| Formula | Space group | Functional | Result |
|---|---|---|---|
| C18H10Cl8CuF4N2S2 | P-1 | r2SCAN+rVV10 | F 2p orbital occupancy per atom 5.2; occupied F 2p band center relative to the valence band maximum -6.71 eV |
| SrNiSiN | P4/nmm | r²SCAN | Ni 3d orbital occupancy per atom 8.9; occupied Ni 3d band centre relative to E_F -2.48 eV; Si 3p orbital occupancy per atom 2.6; occupied Si 3p band centre relative to E_F -4.02 eV; N 2p orbital occupancy per atom 4.6; occupied N 2p band centre relative to E_F -3.03 eV |
| C12H11Cl2N5O2 | P-1 | r2SCAN+rVV10 | N 2p orbital occupancy per atom 3.4; occupied N 2p band center relative to the valence band maximum -4.40 eV; Cl 3p orbital occupancy per atom 5.0; occupied Cl 3p band center relative to the valence band maximum -3.14 eV |
| RbNaMnBr4 | P21/m | r2SCAN+U+rVV10 | Rb 4p orbital occupancy per atom 6.0; occupied Rb 4p band center relative to the valence band maximum -9.70 eV; Mn 3d orbital occupancy per atom 5.2; occupied Mn 3d band center relative to the valence band maximum -2.97 eV; Br 4p orbital occupancy per atom 5.7; occupied Br 4p band center relative to the valence band maximum -1.67 eV |
| Sr3La2YTe6 | C2/m | r2SCAN+rVV10 | Te 5p orbital occupancy per atom 4.9; occupied Te 5p band centre relative to E_F -3.93 eV |
| perovskite NdNiO3 | Pnma | r2SCAN+U | Nd 5d orbital occupancy per atom 1.2; occupied Nd 5d band centre relative to E_F -3.37 eV; Ni 3d orbital occupancy per atom 8.0; occupied Ni 3d band centre relative to E_F -3.81 eV; O 2p orbital occupancy per atom 4.9; occupied O 2p band centre relative to E_F -2.99 eV |
| SrAu2Al4 | Pnma | r²SCAN | Au 5d orbital occupancy per atom 9.6; occupied Au 5d band centre relative to E_F -5.95 eV; Al 3p orbital occupancy per atom 2.4; occupied Al 3p band centre relative to E_F -3.63 eV |
| SrCu2GaF8 | P-1 | r2SCAN+U | Cu 3d orbital occupancy per atom 9.5; occupied Cu 3d band centre relative to E_F -3.09 eV; Ga 4s orbital occupancy per atom 0.4; occupied Ga 4s band centre relative to E_F -9.28 eV; Ga 4p orbital occupancy per atom 0.5; occupied Ga 4p band centre relative to E_F -7.24 eV |
| ponomarevite (K4Cu4OCl10) | - | r2SCAN+U | Cl 3p orbital occupancy per atom 5.6; occupied Cl 3p band center relative to the valence band maximum -1.77 eV |
| BaEuI2F2 | P4mm | r2SCAN+rVV10 | Ba 5p orbital occupancy per atom 6.0; occupied Ba 5p band center relative to the valence band maximum -14.32 eV; Eu 5d orbital occupancy per atom 0.8; occupied Eu 5d band center relative to the valence band maximum -5.49 eV; Eu 4f orbital occupancy per atom 7.0; occupied Eu 4f band center relative to the valence band maximum -0.08 eV |
| Sc2PtAuGe2 | P3m1 | r²SCAN | Ge 4s orbital occupancy per atom 1.5; occupied Ge 4s band centre relative to E_F -9.13 eV; Ge 4p orbital occupancy per atom 3.3; occupied Ge 4p band centre relative to E_F -3.28 eV |
| C7H8BrNO | P-1 | r2SCAN+rVV10 | N 2p orbital occupancy per atom 3.6; occupied N 2p band center relative to the valence band maximum -4.25 eV; Br 4p orbital occupancy per atom 5.0; occupied Br 4p band center relative to the valence band maximum -2.42 eV |
| CsCaTmBr6 | P312 | r2SCAN+rVV10 | Cs 5p orbital occupancy per atom 6.0; occupied Cs 5p band center relative to the valence band maximum -6.14 eV; Tm 5d orbital occupancy per atom 1.7; Br 4p orbital occupancy per atom 5.6; occupied Br 4p band center relative to the valence band maximum -0.89 eV |
| AgBi2GeTe4 | P2/m | r2SCAN+rVV10 | Ge 4s orbital occupancy per atom 1.8; occupied Ge 4s band centre relative to E_F -7.96 eV; Ge 4p orbital occupancy per atom 2.3; Te 5s orbital occupancy per atom 1.8; occupied Te 5s band centre relative to E_F -11.85 eV; Te 5p orbital occupancy per atom 4.3 |
| LiGeVTe3 | P21/m | r2SCAN+rVV10 | Ge 4s orbital occupancy per atom 1.7; occupied Ge 4s band center relative to the valence band maximum -7.56 eV; Ge 4p orbital occupancy per atom 2.3; V 3d orbital occupancy per atom 3.8; occupied V 3d band center relative to the valence band maximum -1.59 eV; Te 5s orbital occupancy per atom 1.8 |
| HfAu4Al3 | R-3m | r²SCAN | Hf 5d orbital occupancy per atom 3.2; occupied Hf 5d band centre relative to E_F -2.83 eV; Au 5d orbital occupancy per atom 9.6; occupied Au 5d band centre relative to E_F -5.83 eV; Al 3p orbital occupancy per atom 2.4; occupied Al 3p band centre relative to E_F -4.57 eV |
| Pd4SnGe3 | Pm | r²SCAN | Ge 4s orbital occupancy per atom 1.5; occupied Ge 4s band centre relative to E_F -8.83 eV; Ge 4p orbital occupancy per atom 2.6; occupied Ge 4p band centre relative to E_F -3.82 eV |
| Pd4CuAl5 | P4/mmm | r²SCAN | Pd 4d orbital occupancy per atom 9.4; occupied Pd 4d band centre relative to E_F -4.19 eV; Cu 3d orbital occupancy per atom 9.7; occupied Cu 3d band centre relative to E_F -4.17 eV; Al 3p orbital occupancy per atom 2.3; occupied Al 3p band centre relative to E_F -4.40 eV |
| La3BiNTe | P21/m | r2SCAN+rVV10 | La 5d orbital occupancy per atom 1.8; occupied La 5d band centre relative to E_F -2.73 eV; La 4f orbital occupancy per atom 0.2; occupied La 4f band centre relative to E_F -2.31 eV; Bi 6s orbital occupancy per atom 1.6; occupied Bi 6s band centre relative to E_F -10.71 eV |
| YNi6Si4 | P-6m2 | r²SCAN | Y 4d orbital occupancy per atom 2.4; occupied Y 4d band centre relative to E_F -3.25 eV; Ni 3d orbital occupancy per atom 8.9; occupied Ni 3d band centre relative to E_F -2.57 eV; Si 3p orbital occupancy per atom 3.0; occupied Si 3p band centre relative to E_F -4.48 eV |
| K2AgYBr6 | P21/c | r2SCAN+rVV10 | K 3p orbital occupancy per atom 6.0; occupied K 3p band center relative to the valence band maximum -12.32 eV; Ag 4d orbital occupancy per atom 9.9; occupied Ag 4d band center relative to the valence band maximum -1.80 eV; Y 4d orbital occupancy per atom 1.7; Br 4p orbital occupancy per atom 5.5 |
| IrPdZnGa | F-43m | r²SCAN | Ir 5d orbital occupancy per atom 8.3; occupied Ir 5d band centre relative to E_F -2.93 eV; Pd 4d orbital occupancy per atom 9.4; occupied Pd 4d band centre relative to E_F -3.85 eV; Zn 3d orbital occupancy per atom 10; occupied Zn 3d band centre relative to E_F -7.73 eV |
| LiPaGeS4 | Imma | r²SCAN | Pa 6d orbital occupancy per atom 2.7; Pa 5f orbital occupancy per atom 1.6; occupied Pa 5f band center relative to the valence band maximum -1.87 eV; Ge 4s orbital occupancy per atom 1.9; occupied Ge 4s band center relative to the valence band maximum -5.84 eV; Ge 4p orbital occupancy per atom 1.7 |
| Fe3TiSb2(PO4)6 | P1 | r2SCAN+U | Fe 3d orbital occupancy per atom 5.8; occupied Fe 3d band center relative to the valence band maximum -6.33 eV; Ti 3d orbital occupancy per atom 1.9; occupied Ti 3d band center relative to the valence band maximum -6.18 eV; Sb 5s orbital occupancy per atom 1.8; occupied Sb 5s band center relative to the valence band maximum -8.18 eV |
| BaMg2PdAl | P4/mmm | r²SCAN | Ba 5p orbital occupancy per atom 6.0; occupied Ba 5p band centre relative to E_F -14.07 eV; Pd 4d orbital occupancy per atom 9.6; occupied Pd 4d band centre relative to E_F -3.88 eV; Al 3p orbital occupancy per atom 2.9; occupied Al 3p band centre relative to E_F -2.02 eV |
| V3Ru3Si2 | R3m | r²SCAN | V 3d orbital occupancy per atom 3.9; occupied V 3d band centre relative to E_F -2.44 eV; Ru 4d orbital occupancy per atom 7.5; occupied Ru 4d band centre relative to E_F -3.47 eV; Si 3p orbital occupancy per atom 2.9; occupied Si 3p band centre relative to E_F -4.81 eV |
| Hg2Zn2O2(SO4)2·H2O | Pbcm | r²SCAN | Hg 5d orbital occupancy per atom 9.7; occupied Hg 5d band center relative to the valence band maximum -4.88 eV; Zn 3d orbital occupancy per atom 10; occupied Zn 3d band center relative to the valence band maximum -3.92 eV; H 1s orbital occupancy per atom 0.4; occupied H 1s band center relative to the valence band maximum -7.41 eV |
| Fe7Zn | Fm-3m | r²SCAN | Fe 3d orbital occupancy per atom 6.8; occupied Fe 3d band centre relative to E_F -2.67 eV; Zn 3d orbital occupancy per atom 9.9; occupied Zn 3d band centre relative to E_F -7.50 eV |
| Mg3Zr2TiN6 | C2/m | r²SCAN | Zr 4d orbital occupancy per atom 2.1; occupied Zr 4d band center relative to the valence band maximum -3.31 eV; Ti 3d orbital occupancy per atom 2.2; occupied Ti 3d band center relative to the valence band maximum -3.02 eV; N 2p orbital occupancy per atom 4.5; occupied N 2p band center relative to the valence band maximum -2.54 eV |
| Y3ScIn4 | P4/mmm | r²SCAN | In 5p orbital occupancy per atom 2.3; occupied In 5p band centre relative to E_F -2.42 eV |
| 21R-Ba7Ca2Mn5O20 | - | r2SCAN+U | Ba 5p orbital occupancy per atom 5.9; occupied Ba 5p band center relative to the valence band maximum -11.09 eV; Mn 3d orbital occupancy per atom 4.8; occupied Mn 3d band center relative to the valence band maximum -4.04 eV; O 2p orbital occupancy per atom 5.1; occupied O 2p band center relative to the valence band maximum -2.57 eV |
| AlTe | C2/m | r2SCAN+rVV10 | Al 3p orbital occupancy per atom 1.9; Te 5s orbital occupancy per atom 1.7; occupied Te 5s band center relative to the valence band maximum -11.13 eV; Te 5p orbital occupancy per atom 4.3; occupied Te 5p band center relative to the valence band maximum -2.68 eV |